Relaxed structures from a DFT study of a Ge dangling bond (backed by three O) near the interface of GeO2 on Ge(001)

They can include metastable forms and reference structures, such as a clean host or a free molecule. Learned potentials proposed many of the starting structures, and made any amorphous part.

A reaction's end (Ge124H9NO63), relaxed in r2SCAN:
197
Lattice="11.3532 0 0 0 11.3532 0 0.4811 -0.3806 28.5721" pbc="T T T"
O 4.973 4.847 0.139
H 4.363 9.315 0.095
O 5.782 0.595 0.53
O 3.138 2.839 0.833
O 8.56 8.241 0.793
H 11.135 5.466 1.029
Ge 7.189 1.374 1.304
Ge 2.063 7.455 1.312
Ge 9.745 9.496 1.284
Ge 1.953 1.66 1.455
Ge 4.258 4.032 1.538
Ge 3.872 9.2 1.519
Ge 10.18 4.414 1.592
Ge 7.436 7.135 1.676
Ge 0.192 8.422 2.635
Ge 8.589 11.2 2.645
Ge 3.044 11.202 2.73
Ge 0.172 2.77 2.774
Ge 5.906 2.793 2.834
Ge 2.943 5.646 2.776
Ge 5.732 8.376 2.887
Ge 8.727 5.639 3.066
Ge 10.055 1.276 4.091
Ge 4.484 1.273 4.177
Ge 1.545 4.213 4.215
Ge 1.511 9.891 4.155
Ge 7.188 9.88 4.189
Ge 7.249 4.178 4.324
Ge 4.395 6.92 4.298
Ge 10.218 7.089 4.279
Ge 3.017 2.741 5.551
Ge 8.699 2.7 5.609
Ge 2.951 8.434 5.59
Ge 8.677 8.485 5.589
Ge 0.101 11.269 5.595
Ge 0.191 5.605 5.694
Ge 5.809 5.553 5.728
Ge 5.849 11.271 5.674
Ge 1.562 1.342 6.974
Ge 10.095 4.151 7.036
Ge 7.271 7.037 7.019
Ge 4.394 9.831 7.025
Ge 7.281 1.322 7.072
Ge 4.391 4.113 7.084
Ge 1.602 7.016 7.088
Ge 10.065 9.866 7.063
Ge 2.97 -0.084 8.403
Ge 0.174 2.742 8.444
Ge 8.664 5.59 8.419
Ge 5.835 8.425 8.448
Ge 8.672 -0.086 8.509
Ge 5.842 2.721 8.477
Ge 3.004 5.574 8.496
Ge 11.493 8.422 8.46
Ge 7.259 4.186 9.85
Ge 1.585 9.843 9.842
Ge 4.387 1.302 9.854
Ge 10.123 1.332 9.893
Ge 1.571 4.145 9.9
Ge 4.447 6.995 9.891
Ge 10.069 6.985 9.868
Ge 7.233 9.837 9.902
Ge 0.192 -0.119 11.282
Ge 5.767 -0.111 11.29
Ge 3.01 2.721 11.307
Ge 8.697 2.798 11.255
Ge 5.845 5.556 11.305
Ge 11.486 5.57 11.286
Ge 3.014 8.443 11.267
Ge 8.655 8.397 11.301
Ge 7.194 1.4 12.579
Ge 1.583 7.009 12.639
Ge 1.624 1.257 12.724
Ge 4.415 4.153 12.739
Ge 7.233 6.976 12.733
Ge 10.123 9.812 12.681
Ge 10.098 4.166 12.75
Ge 4.379 9.836 12.777
Ge 8.619 -0.034 13.883
Ge 11.566 2.686 14.084
Ge 2.959 5.601 14.085
Ge 11.577 8.385 14.123
Ge 5.84 2.723 14.15
Ge 8.676 5.607 14.168
Ge 5.778 8.369 14.154
Ge 2.987 -0.119 14.282
Ge 7.313 9.862 15.315
Ge 10.063 1.24 15.363
Ge 1.624 4.114 15.494
Ge 7.252 4.17 15.565
Ge 4.27 7.01 15.617
Ge 10.183 6.964 15.57
Ge 4.517 1.258 15.662
Ge 1.553 9.763 15.727
Ge 9.165 8.944 16.572
Ge 10.891 10.761 16.719
Ge 8.939 2.874 16.761
Ge 3.328 3.029 16.922
Ge 11.35 5.255 16.896
Ge 5.635 5.455 16.891
Ge 6.019 11.113 16.908
O 10.083 4.091 17.302
Ge 2.938 8.368 17.279
O 4.493 4.24 17.522
H 6.895 0.6 17.834
H 0.576 5.589 18.25
O 6.357 6.441 18.189
O 8.398 8.818 18.179
O 10.835 0.148 18.346
O 8.464 2.144 18.308
O 2.507 2.475 18.393
Ge 4.684 9.699 18.381
O 2.09 7.369 18.561
O 3.916 11.068 19.212
O 10.661 7.45 19.332
O 6.765 3.913 19.547
O 1.12 9.667 19.647
Ge 9.197 8.383 19.669
O 5.487 8.736 19.652
Ge 8.265 3.012 19.802
Ge 6.347 7.215 19.764
Ge 0.952 7.933 19.786
Ge 11.116 10.75 19.889
Ge 2.627 2.966 20.066
O 9.663 3.984 20.169
O 3.862 4.181 20.265
O 1.143 3.753 20.506
O 7.952 7.466 20.459
O 9.741 9.83 20.501
Ge 5.523 4.39 20.711
Ge 3.984 0.215 20.872
O 11.614 0.667 20.941
O 5.661 6.115 20.958
O 2.924 1.578 21.078
O 8.062 1.883 21.114
O 5.635 0.654 21.244
Ge 10.963 3.836 21.326
O 1.232 7.497 21.458
O 3.51 10.218 21.857
Ge 6.589 1.862 22.06
O 5.88 3.467 22.154
O 10.886 5.328 22.186
Ge 11.293 1.015 22.622
O 10.659 2.636 22.552
O 5.695 8.395 22.551
Ge 0.4 6.692 22.788
O 10.161 -0.18 23.149
Ge 4.439 9.498 23.143
O 3.357 2.916 23.628
O 10.39 7.538 23.552
O 1.322 0.964 23.688
O 7.013 1.47 23.683
O 7.684 6.389 23.706
Ge 6.098 7.156 23.747
O 4.639 6.138 23.922
O 1.66 6.286 23.944
H 4.004 3.446 24.11
O 3.216 8.642 24.051
O 5.071 10.816 24.095
Ge 3.18 6.965 24.531
O 7.919 10.199 24.498
Ge 6.637 0.043 24.601
Ge 2.084 2.247 24.605
Ge 9.214 6.725 24.602
Ge 9.558 10.841 24.754
O 0.877 3.478 24.876
O 10.072 5.301 25.162
O 5.977 8.197 25.168
O 10.486 9.565 25.489
H 9.979 1.741 25.573
H 5.715 3.419 25.595
H 5.429 4.104 25.637
N 9.342 0.971 25.705
O 2.792 1.556 26.049
Ge 11.292 4.386 26.019
O 8.683 7.596 26.039
O 6.413 0.618 26.239
O 3.143 6.811 26.276
O 1.63 10.256 26.433
Ge 7.04 7.993 26.522
H 9.172 0.851 26.696
O 10.454 3.146 26.933
Ge 11.506 9.437 26.878
O 0.494 7.74 27.046
Ge 2.625 0.17 27.082
O 1.02 5.123 27.184
O 6.332 6.611 27.312
Ge 1.832 6.668 27.453
O 6.878 9.443 27.487
O 4.16 10.764 27.457
Ge 5.904 10.923 27.522
O 8.086 4.377 27.686
Ge 9.348 3.309 28.29
O 10.717 9.954 28.363
O 1.762 0.634 28.532
Ge 6.912 5.433 28.471
O 8.634 1.7 28.554

A reaction's end (Ge124H9NO63), relaxed in r2SCAN:
197
Lattice="11.3532 0 0 0 11.3532 0 0.4811 -0.3806 28.5721" pbc="T T T"
O 5.047 4.82 0.132
H 4.394 9.302 0.056
O 5.821 0.581 0.553
O 3.182 2.837 0.832
O 8.6 8.245 0.818
H 11.181 5.444 1.025
Ge 7.235 1.385 1.289
Ge 2.058 7.439 1.277
Ge 9.788 9.489 1.334
Ge 1.985 1.66 1.442
Ge 4.301 4.03 1.536
Ge 10.212 4.372 1.518
Ge 3.893 9.175 1.476
Ge 7.502 7.131 1.726
Ge 0.229 8.403 2.661
Ge 3.077 11.183 2.698
Ge 8.623 11.21 2.651
Ge 0.201 2.761 2.759
Ge 5.944 2.788 2.834
Ge 2.967 5.647 2.755
Ge 5.755 8.372 2.874
Ge 8.795 5.594 3.052
Ge 10.093 1.275 4.093
Ge 4.513 1.259 4.16
Ge 1.575 4.208 4.2
Ge 1.553 9.887 4.152
Ge 7.212 9.879 4.179
Ge 7.288 4.171 4.322
Ge 4.42 6.917 4.287
Ge 10.261 7.055 4.284
Ge 3.047 2.732 5.536
Ge 8.735 2.696 5.612
Ge 2.987 8.431 5.59
Ge 8.706 8.468 5.573
Ge 0.139 11.263 5.591
Ge 0.237 5.591 5.704
Ge 5.841 5.551 5.716
Ge 5.877 11.265 5.67
Ge 1.596 1.339 6.972
Ge 10.13 4.144 7.04
Ge 7.3 7.034 7.014
Ge 4.428 9.827 7.027
Ge 7.313 1.317 7.069
Ge 4.423 4.108 7.072
Ge 1.64 7.014 7.09
Ge 10.097 9.855 7.051
Ge 3.004 -0.086 8.402
Ge 0.209 2.737 8.447
Ge 8.697 5.589 8.416
Ge 5.869 8.423 8.449
Ge 8.706 -0.094 8.502
Ge 5.875 2.72 8.472
Ge 3.042 5.571 8.494
Ge 0.173 8.419 8.457
Ge 7.291 4.186 9.848
Ge 1.617 9.843 9.841
Ge 4.421 1.303 9.852
Ge 10.153 1.327 9.892
Ge 1.604 4.146 9.9
Ge 4.481 6.994 9.894
Ge 10.101 6.984 9.867
Ge 7.267 9.835 9.902
Ge 0.226 -0.118 11.284
Ge 5.801 -0.111 11.289
Ge 3.045 2.724 11.305
Ge 8.729 2.798 11.255
Ge 5.879 5.556 11.308
Ge 11.519 5.572 11.288
Ge 3.045 8.443 11.27
Ge 8.69 8.396 11.302
Ge 7.224 1.402 12.579
Ge 1.613 7.012 12.647
Ge 1.657 1.266 12.723
Ge 4.446 4.156 12.742
Ge 7.267 6.976 12.735
Ge 10.158 9.812 12.682
Ge 10.129 4.169 12.755
Ge 4.411 9.841 12.779
Ge 8.655 -0.031 13.879
Ge 0.25 2.694 14.088
Ge 2.99 5.603 14.093
Ge 0.255 8.391 14.134
Ge 5.868 2.723 14.153
Ge 8.706 5.61 14.177
Ge 5.813 8.372 14.154
Ge 3.021 -0.105 14.283
Ge 7.348 9.87 15.309
Ge 10.101 1.242 15.359
Ge 1.656 4.122 15.511
Ge 7.277 4.165 15.569
Ge 4.305 7.016 15.62
Ge 10.208 6.973 15.583
Ge 4.545 1.269 15.678
Ge 1.588 9.783 15.727
Ge 9.195 8.962 16.578
Ge 10.924 10.774 16.733
Ge 8.973 2.869 16.756
Ge 11.377 5.266 16.908
Ge 5.662 5.453 16.896
Ge 6.062 11.124 16.906
Ge 3.353 3.038 16.956
O 10.112 4.093 17.295
Ge 2.991 8.406 17.269
O 4.506 4.263 17.562
H 6.945 0.618 17.817
O 6.425 6.433 18.174
O 8.422 8.875 18.185
O 8.515 2.111 18.299
H 0.591 5.607 18.267
O 10.847 0.168 18.358
O 2.511 2.48 18.42
Ge 4.748 9.707 18.389
O 2.115 7.446 18.555
O 3.995 11.07 19.239
O 10.71 7.54 19.299
O 6.795 3.844 19.524
O 5.544 8.728 19.65
Ge 9.223 8.422 19.669
O 1.15 9.764 19.715
Ge 8.312 2.972 19.794
Ge 6.4 7.205 19.753
Ge 0.992 8.024 19.781
Ge 11.107 10.808 19.924
Ge 2.641 2.905 20.109
O 9.708 3.953 20.13
O 3.908 4.079 20.343
O 8.009 7.446 20.43
O 9.746 9.862 20.529
O 1.203 3.749 20.608
Ge 5.577 4.364 20.688
Ge 4.023 0.166 20.917
O 5.685 6.086 20.905
O 11.501 0.761 20.978
O 2.901 1.491 21.099
O 8.114 1.864 21.131
O 5.649 0.702 21.288
Ge 10.975 3.895 21.329
O 1.284 7.552 21.438
O 3.615 10.13 21.863
Ge 6.644 1.878 22.081
O 10.841 5.456 22.055
O 6.008 3.521 22.172
O 10.656 2.76 22.613
Ge 11.237 1.115 22.671
Ge 0.384 6.77 22.732
O 5.695 8.223 22.659
Ge 4.489 9.371 23.183
O 10.08 -0.018 23.267
O 7.821 6.637 23.465
O 10.461 7.675 23.547
H 3.398 3.934 23.61
O 1.299 1.028 23.696
O 7.019 1.506 23.728
O 3.463 2.978 23.743
O 4.396 6.128 23.746
O 1.567 6.293 23.923
Ge 6.075 6.879 23.856
O 3.171 8.681 24.118
O 5.074 10.75 24.114
H 6.123 4.291 24.237
Ge 9.233 6.835 24.504
Ge 3.073 6.987 24.511
Ge 6.574 0.076 24.629
Ge 2.096 2.305 24.596
O 7.935 10.333 24.635
O 0.967 3.609 24.845
Ge 9.53 -0.293 24.912
N 6.312 5.017 24.927
O 10.013 5.331 25.04
O 5.904 8.008 25.221
H 7.207 4.806 25.364
H 5.59 4.959 25.639
O 10.457 9.761 25.596
H 9.504 0.963 25.757
Ge 11.205 4.395 25.922
O 2.81 1.558 26.003
O 8.68 7.612 25.996
O 3.062 6.699 26.25
O 6.393 0.71 26.255
Ge 7.048 8.001 26.519
O 1.684 10.243 26.466
O 10.343 3.077 26.722
Ge 11.534 9.477 26.912
O 0.466 7.764 26.952
Ge 2.646 0.2 27.07
O 0.817 5.139 27.192
Ge 1.738 6.637 27.421
O 6.403 6.668 27.448
O 6.88 9.492 27.416
O 4.181 10.822 27.49
Ge 5.924 10.973 27.528
O 8.123 4.401 27.645
Ge 9.377 3.268 28.183
O 10.828 9.954 28.447
O 1.771 0.708 28.5
O 8.619 1.697 28.495
Ge 6.988 5.429 28.536

A reaction's end (Ge124H9NO63), relaxed in r2SCAN:
197
Lattice="11.3532 0 0 0 11.3532 0 0.4811 -0.3806 28.5721" pbc="T T T"
O 1.521 0.712 0.058
O 4.962 4.827 0.123
H 4.251 9.449 0.086
O 5.763 0.611 0.47
O 3.136 2.816 0.829
O 8.585 8.193 0.801
H 11.129 5.461 1.037
Ge 7.166 1.367 1.283
Ge 2.025 7.473 1.291
Ge 9.758 9.437 1.347
Ge 2.009 1.603 1.49
Ge 4.244 4.024 1.529
Ge 3.84 9.223 1.523
Ge 10.175 4.405 1.593
Ge 7.427 7.113 1.675
Ge 8.571 11.185 2.628
Ge 0.17 2.735 2.738
Ge 2.919 5.647 2.748
Ge 0.188 8.39 2.697
Ge 5.889 2.775 2.833
Ge 3.055 11.186 2.822
Ge 5.719 8.375 2.86
Ge 8.717 5.619 3.074
Ge 10.048 1.258 4.076
Ge 4.502 1.264 4.222
Ge 1.538 4.188 4.19
Ge 1.501 9.869 4.201
Ge 7.179 9.865 4.181
Ge 7.239 4.155 4.324
Ge 4.382 6.913 4.275
Ge 10.209 7.051 4.309
Ge 3.012 2.735 5.555
Ge 8.697 2.681 5.605
Ge 2.953 8.412 5.605
Ge 8.668 8.469 5.591
Ge 11.436 11.261 5.605
Ge 5.796 5.545 5.713
Ge 0.193 5.566 5.7
Ge 5.866 11.25 5.695
Ge 1.555 1.334 6.976
Ge 10.09 4.127 7.041
Ge 7.259 7.024 7.015
Ge 4.395 9.816 7.033
Ge 7.291 1.309 7.084
Ge 4.386 4.11 7.083
Ge 1.598 6.992 7.09
Ge 10.053 9.853 7.069
Ge 2.966 -0.093 8.401
Ge 8.659 5.579 8.414
Ge 8.674 -0.098 8.524
Ge 0.171 2.727 8.452
Ge 5.841 2.714 8.473
Ge 3.002 5.562 8.504
Ge 5.833 8.412 8.454
Ge 11.49 8.408 8.456
Ge 7.257 4.178 9.848
Ge 1.582 9.832 9.838
Ge 4.385 1.296 9.85
Ge 10.124 1.321 9.903
Ge 1.568 4.134 9.903
Ge 4.446 6.985 9.896
Ge 10.064 6.975 9.864
Ge 7.23 9.826 9.907
Ge 0.195 -0.13 11.286
Ge 5.765 -0.116 11.288
Ge 3.01 2.713 11.308
Ge 8.696 2.793 11.256
Ge 5.845 5.548 11.308
Ge 11.485 5.563 11.283
Ge 3.013 8.437 11.266
Ge 8.655 8.387 11.302
Ge 7.19 1.399 12.576
Ge 1.581 7.002 12.635
Ge 1.625 1.251 12.725
Ge 4.413 4.149 12.74
Ge 10.098 4.162 12.75
Ge 7.235 6.967 12.735
Ge 10.122 9.804 12.681
Ge 4.378 9.832 12.773
Ge 8.619 -0.035 13.876
Ge 11.568 2.685 14.082
Ge 2.958 5.599 14.086
Ge 5.78 8.366 14.149
Ge 11.578 8.377 14.119
Ge 5.839 2.722 14.152
Ge 8.681 5.602 14.171
Ge 2.99 -0.124 14.279
Ge 7.313 9.864 15.306
Ge 10.064 1.238 15.356
Ge 1.623 4.115 15.496
Ge 7.254 4.167 15.566
Ge 4.272 7.013 15.614
Ge 10.185 6.964 15.573
Ge 4.516 1.256 15.66
Ge 1.555 9.757 15.714
Ge 9.168 8.952 16.561
Ge 10.904 10.765 16.709
Ge 8.939 2.867 16.761
Ge 3.33 3.03 16.919
Ge 11.348 5.254 16.901
Ge 5.642 5.463 16.888
Ge 6.021 11.114 16.902
O 10.072 4.097 17.298
Ge 2.938 8.371 17.274
O 4.508 4.234 17.508
H 6.899 0.603 17.826
O 6.352 6.459 18.187
O 8.386 8.821 18.159
O 10.903 0.17 18.325
O 8.479 2.141 18.316
H 0.568 5.575 18.261
O 2.511 2.489 18.399
Ge 4.678 9.713 18.379
O 2.086 7.357 18.539
O 3.925 11.092 19.213
O 10.655 7.468 19.316
O 6.803 3.943 19.539
Ge 9.205 8.423 19.648
O 1.149 9.654 19.638
O 5.486 8.758 19.651
Ge 8.294 3.027 19.802
Ge 6.361 7.246 19.757
Ge 0.953 7.924 19.768
Ge 11.173 10.775 19.874
Ge 2.657 2.995 20.064
O 9.705 3.975 20.177
O 3.885 4.225 20.227
O 9.757 9.885 20.44
O 1.186 3.784 20.543
O 7.963 7.516 20.456
Ge 5.544 4.423 20.685
Ge 4.004 0.231 20.875
O 0.372 0.689 20.903
O 5.686 6.143 20.954
O 3.009 1.637 21.098
O 8.065 1.909 21.121
O 5.662 0.633 21.269
Ge 10.994 3.806 21.348
O 1.232 7.464 21.433
O 3.51 10.231 21.851
Ge 6.581 1.893 22.045
O 5.872 3.492 22.129
O 10.899 5.29 22.235
O 10.688 2.56 22.528
Ge 11.407 0.964 22.615
O 5.702 8.411 22.553
Ge 0.429 6.669 22.785
O 10.469 10.901 23.016
Ge 4.439 9.509 23.134
O 1.471 0.984 23.634
O 10.459 7.541 23.602
O 7.013 1.518 23.678
O 7.717 6.413 23.69
O 3.487 2.874 23.779
Ge 6.138 7.193 23.76
O 1.723 6.268 23.902
O 4.693 6.165 23.97
O 3.242 8.652 24.072
O 5.084 10.837 24.072
H 3.952 3.605 24.201
O 7.999 10.266 24.251
Ge 6.67 0.026 24.519
H 9.091 1.881 24.548
Ge 3.207 6.971 24.542
Ge 9.248 6.706 24.597
Ge 9.63 10.9 24.559
Ge 2.114 2.251 24.65
O 0.948 3.531 24.867
N 9.747 1.272 25.021
O 10.046 5.237 25.115
O 6.083 8.264 25.164
O 10.308 9.817 25.722
H 9.774 1.5 26.003
Ge 11.274 4.355 25.997
O 8.742 7.569 26.046
O 6.663 0.535 26.192
O 2.655 1.573 26.174
O 3.134 6.777 26.282
O 1.675 10.196 26.393
Ge 7.105 7.973 26.539
O 0.47 7.725 26.817
O 10.409 3.147 26.923
Ge 11.529 9.442 26.878
Ge 2.706 0.078 27.056
O 0.952 5.129 27.19
O 4.298 10.708 27.163
H 11.223 1.068 27.328
O 6.345 6.591 27.278
Ge 1.769 6.68 27.406
O 6.952 9.395 27.544
Ge 6.012 10.892 27.459
H 10.88 0.559 27.744
O 8.074 4.376 27.677
Ge 9.33 3.314 28.298
O 8.605 1.713 28.549
Ge 6.896 5.423 28.463
O 10.918 9.823 28.477

A reaction's end (Ge124H9NO63), relaxed in r2SCAN:
197
Lattice="11.3532 0 0 0 11.3532 0 0.4811 -0.3806 28.5721" pbc="T T T"
H 4.454 9.172 0.105
O 4.93 4.938 0.157
O 5.871 0.583 0.56
O 3.188 2.84 0.833
O 8.6 8.222 0.812
H 11.172 5.467 1.063
Ge 7.274 1.385 1.314
Ge 2.053 7.434 1.307
Ge 9.773 9.476 1.331
Ge 2.004 1.637 1.406
Ge 4.282 4.049 1.544
Ge 10.204 4.39 1.545
Ge 3.9 9.141 1.51
Ge 7.46 7.122 1.684
Ge 0.196 2.736 2.729
Ge 0.214 8.4 2.665
Ge 3.081 11.172 2.692
Ge 8.62 11.189 2.671
Ge 5.947 2.798 2.818
Ge 2.944 5.632 2.785
Ge 5.752 8.349 2.906
Ge 8.751 5.601 3.045
Ge 4.512 1.261 4.145
Ge 10.094 1.261 4.092
Ge 1.548 9.881 4.149
Ge 1.551 4.181 4.199
Ge 7.204 9.863 4.196
Ge 7.276 4.165 4.329
Ge 4.409 6.896 4.308
Ge 10.231 7.052 4.277
Ge 3.036 2.719 5.532
Ge 8.727 2.684 5.607
Ge 2.974 8.422 5.593
Ge 8.695 8.459 5.585
Ge 0.136 11.254 5.593
Ge 5.829 5.533 5.732
Ge 0.206 5.575 5.691
Ge 5.862 11.262 5.666
Ge 1.587 1.33 6.973
Ge 10.112 4.134 7.042
Ge 7.286 7.024 7.021
Ge 4.413 9.823 7.026
Ge 7.3 1.308 7.065
Ge 4.406 4.09 7.077
Ge 1.617 6.997 7.078
Ge 10.087 9.847 7.052
Ge 2.988 -0.095 8.404
Ge 0.195 2.728 8.445
Ge 8.679 5.577 8.42
Ge 5.852 8.416 8.448
Ge 8.691 -0.104 8.5
Ge 5.859 2.704 8.473
Ge 3.02 5.558 8.488
Ge 0.156 8.404 8.454
Ge 7.271 4.173 9.846
Ge 1.599 9.829 9.836
Ge 4.403 1.291 9.855
Ge 10.138 1.316 9.887
Ge 1.588 4.135 9.899
Ge 4.461 6.983 9.885
Ge 10.083 6.975 9.867
Ge 7.251 9.826 9.901
Ge 8.71 2.783 11.248
Ge 0.207 -0.133 11.279
Ge 5.782 -0.123 11.289
Ge 3.027 2.713 11.309
Ge 5.858 5.545 11.301
Ge 11.501 5.56 11.285
Ge 3.027 8.432 11.261
Ge 8.671 8.388 11.303
Ge 7.205 1.391 12.576
Ge 1.595 7.003 12.636
Ge 1.634 1.251 12.721
Ge 4.432 4.147 12.742
Ge 10.108 4.154 12.744
Ge 7.243 6.965 12.73
Ge 10.138 9.805 12.683
Ge 4.389 9.827 12.773
Ge 8.63 -0.04 13.88
Ge 11.572 2.677 14.081
Ge 2.971 5.597 14.082
Ge 0.238 8.377 14.126
Ge 5.785 8.358 14.15
Ge 5.859 2.716 14.154
Ge 8.685 5.593 14.163
Ge 3.001 -0.121 14.277
Ge 7.324 9.851 15.304
Ge 10.065 1.238 15.367
Ge 1.634 4.109 15.483
Ge 7.271 4.159 15.575
Ge 10.192 6.947 15.563
Ge 4.277 7.007 15.62
Ge 4.53 1.254 15.665
Ge 1.565 9.767 15.724
Ge 9.168 8.923 16.563
Ge 10.884 10.745 16.704
Ge 8.96 2.873 16.792
Ge 3.332 3.029 16.918
Ge 11.369 5.251 16.895
Ge 5.641 5.445 16.887
Ge 6.046 11.113 16.9
O 10.125 4.073 17.331
Ge 2.961 8.397 17.277
O 4.49 4.243 17.528
H 6.935 0.607 17.808
H 0.608 5.631 18.232
O 6.379 6.424 18.181
O 8.402 8.806 18.172
O 10.761 0.136 18.323
O 8.463 2.15 18.336
O 2.48 2.494 18.376
Ge 4.721 9.707 18.382
O 2.095 7.452 18.581
O 3.96 11.077 19.212
O 10.684 7.495 19.338
O 6.726 3.885 19.565
O 5.507 8.725 19.646
Ge 9.188 8.377 19.67
O 1.083 9.763 19.701
Ge 8.236 3.005 19.835
Ge 6.349 7.194 19.756
Ge 0.96 8.021 19.801
Ge 11.026 10.793 19.892
Ge 2.582 2.96 20.059
O 9.612 4.003 20.203
O 3.835 4.15 20.293
O 1.1 3.767 20.471
O 7.957 7.434 20.45
O 9.685 9.832 20.518
Ge 5.494 4.381 20.731
Ge 3.942 0.213 20.879
O 11.373 0.777 20.914
O 5.63 6.111 20.944
O 2.826 1.532 21.022
O 8.021 1.877 21.149
O 5.57 0.67 21.324
Ge 10.944 3.897 21.33
O 1.272 7.581 21.464
O 3.473 10.181 21.823
Ge 6.552 1.877 22.105
O 10.871 5.448 22.087
O 5.869 3.49 22.192
Ge 11.234 1.103 22.624
O 10.671 2.759 22.621
O 5.668 8.4 22.577
Ge 0.419 6.753 22.763
Ge 4.375 9.475 23.128
O 10.044 0.026 23.282
O 1.372 0.965 23.486
O 10.431 7.624 23.547
O 6.991 1.442 23.721
O 3.295 2.771 23.714
O 7.693 6.444 23.709
Ge 6.097 7.189 23.793
O 1.658 6.285 23.91
O 4.658 6.153 23.981
O 3.188 8.622 24.08
O 4.976 10.794 24.105
H 3.834 3.425 24.171
O 7.869 10.213 24.512
Ge 6.527 0.01 24.596
Ge 9.249 6.775 24.555
Ge 3.162 6.938 24.551
Ge 2.005 2.087 24.727
O 1.089 3.628 24.922
Ge 9.424 10.976 24.864
O 10.097 5.33 25.057
O 6.02 8.244 25.209
H 0.481 0.255 25.641
O 10.584 9.856 25.55
H 9.171 0.809 25.774
H 10.942 1.662 25.77
N 0.489 1.225 25.934
O 3.127 1.25 25.877
Ge 11.287 4.404 25.948
O 8.778 7.683 25.992
O 6.463 0.579 26.252
O 3.074 6.741 26.29
Ge 7.134 8.005 26.521
O 1.792 10.04 26.587
O 10.308 3.169 26.76
H 0.62 1.278 26.944
Ge 11.545 9.402 26.927
O 11.758 7.683 26.963
Ge 2.835 0.019 27.055
O 0.87 5.117 27.259
O 6.429 6.597 27.257
Ge 1.751 6.636 27.457
O 7.041 9.423 27.539
O 4.317 10.599 27.539
Ge 6.043 10.878 27.564
O 8.019 4.305 27.715
Ge 9.354 3.294 28.233
O 1.9 0.659 28.419
O 10.803 9.932 28.426
O 8.718 1.663 28.543
Ge 6.917 5.444 28.477
